{"compound": "ZrO2-on-SiO2 dielectric stack on the (001) surface of silicon", "system": "Si atom (bonded to 1 O at 1.70 Å and 2 Si at 2.42 to 2.43 Å; 0.0 Å from the defect's centre; 0.1 Å into the Si from the Si/SiO2 interface at the channel's lower face) at a Si dangling bond (backed by two Si and one O) (charge -1; 0.1 Å into the Si from the Si/SiO2 interface at the channel's lower face) in a stack", "method": "DFT-HSE06", "remark": "one small model of the interface", "intrinsic-atomic-orbital (IAO) charge of Si (ground state) [e]": 0.20}